Computed values

NaCuMnSe2 in Cm, neutral vacancy on the manganese sublattice (V_{Mn}), 30-atom cell
functional: HSE06
calculated widest band gap in the vicinity of the Fermi level: 1.800 eV
calculated energy gap between occupied and unoccupied states: 0.000 eV
total spin magnetic moment of the cell: 5 Bohr magnetons
largest local spin magnetic moment μ_spin: 4.327 Bohr magnetons

ReCl3 in R-3m, fluorine-on-chlorine substitution (F_{Cl}) (site 3 of 3), 1 in 18
functional: rVV10
remark: doubtful
calculated widest band gap in the vicinity of the Fermi level: 0.795 eV